Calculations on the reaction Mo((CH3)3CN)* → Mo(CH3C(CH2)(CH3)N)* + H* on Mo(321) with rev-vdW-DF2 (remark: this method puts whole depositions too far uphill) yield a reaction energy (each species adsorbed separately) of -0.47 eV.
With LAK on r2SCAN geometries, we obtain for an In atom (neighbours O at 2.07, 2.12, 2.19, 2.23 and 2.35 Å; H at 1.91 Å; nearest metal Zn at 2.96 Å; 1.91 Å from the defect) at interstitial H (charge 0; as H on metal; nearest metals Zn at 1.7 Å, In at 1.9 Å, Ga at 2.8 Å, Zn at 2.8 Å and In at 2.9 Å) in amorphous InGaZnO4 (remark: a learned potential made the glass; the structure isn't a minimum in HSE06; the isotropic part lacks core polarization; this form is never the stable one in HSE06) an isotropic ¹¹⁵In hyperfine coupling of -62.0 MHz, a principal ¹¹⁵In hyperfine value (smallest in size) of -21.0 MHz, a principal ¹¹⁵In hyperfine value (middle in size) of -78.0 MHz and a principal ¹¹⁵In hyperfine value (largest in size) of -86.0 MHz.
Calculations on O on C's site in 3C-SiC [F-43m] (3C polytype, charge +1, spin 1/2, about Td symmetry) with DFT-HSE06 (remark: the cell is far too small for this state) yield a net spin on all the C atoms of 0.20 electrons, a net spin on all the O atoms of 0.02 electrons and a net spin on all the Si atoms of 0.78 electrons.
With DFT-HSE06, we obtain for a P atom occupying a Hf lattice site in baddeleyite-type hafnium(IV) oxide (spin-polarized, total moment 1 μB at charge state 0 and 0 μB at charge state -1) (remark: one charge is never the lowest (negative U); such values missed their lab check) a relaxation energy (charge 0, from the geometry of charge -1) of 1.24 eV, a Huang Rhys factor (charge 0, from the geometry of charge -1) of 26, an effective phonon energy (charge 0, along the 0/-1 configuration coordinate) of 42 meV, a relaxation energy (charge -1, from the geometry of charge 0) of 1.38 eV, a Huang Rhys factor (charge -1, from the geometry of charge 0) of 28 and an effective phonon energy (charge -1, along the 0/-1 configuration coordinate) of 44 meV.
With optB88-vdW//rev-vdW-DF2, we obtain for CH3CH2CH2(ads) → CH3CHCH2(ads) + H(ads) on the Ru(10-11) surface (remark: the same calculation in rev-vdW-DF2 missed its lab check) an activation barrier from the adsorbed reactant of 0.22 eV.
Calculations on an O vacancy binding two H atoms in amorphous In-Ga-O (In:Ga = 3:1) (site mean) with HISS (remark: a learned potential made the glass; not checked against measurements) yield a transition level below conduction band (+2/0) of -0.61 eV and a transition level below conduction band (+2/0, after any downhill hop at each charge) of -0.52 eV.
With DFT-r2SCAN, we obtain for a Ga atom (bonded to 4 O; 3.19 Å from the defect) at an O vacancy holding one H (charge -1; as H on metal; the missing O was bonded to 1 In, 2 Ga and 1 Zn; nearest metals Ga at 1.7 Å, Ga at 1.7 Å, Zn at 1.9 Å, In at 2.6 Å and Ga at 3.2 Å) in amorphous In-Ga-Zn-O (In:Ga:Zn = 1:3:6) (remark: not checked against measurements; a learned potential made the glass; metals trap two of the electrons, and in HSE06 such forms are almost never as stable as charge +1; without the cell's charged background, about 0.2 eV higher per unit of positive charge; with the core hole its sign may differ) an initial-state Ga 1s binding-energy shift (relative to its element's mean in the defect-free film) of 0.15 eV and an initial-state Ga 1s binding-energy shift (relative to the same atom without the defect) of -0.06 eV.
With r2SCAN+rVV10, we obtain for the reaction Si-O + H2O → Si-OH + H-O of one molecule with one Si-O bond in non-crystalline Hf2Si2O5N2 (at one 1.7 Å bond picked as typical, with the attacked Si bonded to 3 O and 1 N, and the leaving O to 2 Si and 1 Hf at angles of 121° and 127° to the bond, at the transition state) (remark: a learned potential made the glass; other bonds change too) an imaginary wavenumber with the rest of the glass held still of 105 cm-1, a distance from the attacked Si to the leaving O of 3.13 Å, a distance from the attacked Si to the molecule's O of 2.42 Å, a distance from the molecule's O to the transferred H of 1.32 Å and a distance from the leaving O to the transferred H of 1.07 Å.
With detailed balance with unit sticking on optB88-vdW//rev-vdW-DF2, we obtain for Al(CH3CH(CH2)CH3)2(N(CH3)2) adsorbed on Al-terminated Al3Ta(110) (remark: the same calculation in rev-vdW-DF2 missed its lab check on binding energies) a log10 of the desorption rate constant in s⁻¹ (200 °C) of -2.2, a log10 of the desorption rate constant in s⁻¹ (300 °C) of 1.7 and a log10 of the desorption rate constant in s⁻¹ (400 °C) of 4.3.
Calculations on the reaction PH3(g) → PH2* + H* (dissociative adsorption; PH2 goes to the Ga atom and H to the As atom) at the two atoms of one dimer (bare Ga and bare As) on clean GaAs(001)-c(4×4)α (the dimer is the middle one of its block, 1.28 nm² cell) with transition-state theory on r2SCAN+rVV10 (remark: this method missed its lab check on barriers) yield a log10 of the rate of crossing the barrier in s⁻¹ (from the gas at 1 Torr, per free site, 400 °C) of -1.7, a log10 of the rate of crossing the barrier in s⁻¹ (from the gas at 1 Torr, per free site, 550 °C) of -0.8, a log10 of the rate of crossing the barrier in s⁻¹ (from the gas at 1 Torr, per free site, 700 °C) of -0.3, a log10 of the rate constant of crossing the barrier in s⁻¹ (from the adsorbed state, 400 °C) of 3.0, a log10 of the rate constant of crossing the barrier in s⁻¹ (from the adsorbed state, 550 °C) of 4.7 and a log10 of the rate constant of crossing the barrier in s⁻¹ (from the adsorbed state, 700 °C) of 5.9.
With HSE06 on r2SCAN geometries, we obtain for an In atom (bonded to 5 O; 3.69 Å from the defect) at an O vacancy (charge +2; the missing O was bonded to 1 In and 2 Zn; nearest metals In at 2.4 Å, Zn at 2.4 Å, Zn at 2.7 Å, In at 3.6 Å and In at 3.7 Å) in amorphous In-Zn mixed oxide with a molar In-to-Zn ratio of 5:1 (remark: such values missed their lab check, which had only other elements; a learned potential made the glass) a quadrupole coupling C_Q of ¹¹⁵In of 189 MHz.
With rev-vdW-DF2, we obtain for Me-amd* + SiCl2* formation from SiCl2N(C(CH3)(NCH3))(CH3)* on (111)-oriented, Si-terminated CoSi2 (Me-amd: N,N'-dimethylacetamidinate) (remark: not checked against measurements) a reaction energy (each species adsorbed separately) of 0.38 eV.